At the r2SCAN+U level, rhombohedral Ni₇(TeO₃)₆Cl₂ (R3̄) shows a hydrostatic pressure coefficient of the energy gap of -10.7 meV/GPa, a computed change in band gap per unit volumetric strain of 0.57 eV, a computed volume deformation potential of the minimum direct band gap of 0.25 eV, a d ln μ/d ln V of the magnetic moment μ of 0.03 and a modulus of hydrostatic compression of 53.1 GPa. At the DFT (r2SCAN) level, KNaTa2O6 (P4/mmm) shows an E_f of -2.90 eV atom⁻¹. At the r2SCAN+U level, Li5Mn2Fe3O10 (P-1) shows a conduction-band effective mass along the [11̄0] axis of 5.8 m0, an electron effective mass at 11° from [110] of 31 m0 and an effective electron mass at 10° to the ab-plane normal of 48 m0. According to DFT (r2SCAN), Mg2Pd8Bi (C2/m) has a Mg–Pd nearest-neighbor distance of 2.69 Å, a first-neighbor distance r(Pd–Pd) of 2.72 Å and a Pd–Bi nearest-neighbor distance of 2.75 Å. At the DFT (r2SCAN) level, SrScIr4 (F-43m) shows an average partial charge on strontium by Bader partitioning of 1.28 e, an average partial charge on scandium by Bader partitioning of 1.70 e and an average partial charge on iridium by Bader partitioning of -0.75 e. According to DFT (r2SCAN), monoclinic Na₄LiReO₆ (C2/m) has an electron DOS effective mass of 3.2 m0, a conduction-band effective DOS at 300 K of 1.5e+20 cm^-3, an energy offset of the second conduction band from the first of 0.18 eV, a hole effective mass of 5.9 m0, a density-of-states mass md* for holes of 11 m0 and an effective density of states in the valence band at 300 K of 8.7e+20 cm^-3. At the r2SCAN+rVV10 level, Tl5ICl4 (C2/m) shows an E_f of -1.08 eV atom⁻¹. At the DFT (r2SCAN) level, orthorhombic YbCoGe₂ (Cmcm) shows an Yb 5d electron count per atom (filled states) of 2.0, a band center ε_5d − EF of occupied Yb states of -4.03 eV, an Yb 4f electron count per atom (filled states) of 13.7, a band center ε_4f − EF of occupied Yb states of -0.35 eV, a Co 3d electron count per atom (filled states) of 8.0 and a band center ε_3d − EF of occupied Co states of -1.58 eV. At the r2SCAN+rVV10 level, rhombohedral HgSn₄Se₈ (R3̄m) shows an atomic volume of 26.7 Å^3/atom. At the DFT (r2SCAN) level, CaPb2WO6 (P21/c) shows an average partial charge on calcium by Bader partitioning of 1.60 e, an average partial charge on lead by Bader partitioning of 1.43 e, an average partial charge on tungsten by Bader partitioning of 3.12 e and an average partial charge on oxygen by Bader partitioning of -1.26 e. At the DFT (r2SCAN) level, CaSc2Ga6 (P6/mmm) shows an interband ε2 averaged over 800–2500 nm of 24. According to DFT (r2SCAN), AgPdSe2 (R3m) has an absorption cross section per unit volume of a small sphere in water from 400 to 700 nm of 28 μm²/μm³ and an absorption cross section per unit volume of a small sphere in water from 700 to 1350 nm of 9.0 μm²/μm³.